First-principles data

MnSb₂Te₄ (001) [C2/m, no. 12], Te-terminated, with Sb, Te and Mn beneath, from the bulk band edges
functional: r2SCAN+rVV10
electron affinity (EA): 4.1 eV